According to r2SCAN+rVV10, I41/amd Sn(100) on P6/mmm ThIr5(11-21) has an ideal work of separation of 3.07 J/m^2, a minimum atom–atom distance between film and substrate of 2.58 Å and a ΔΦ (film relative to the substrate) of -0.44 eV.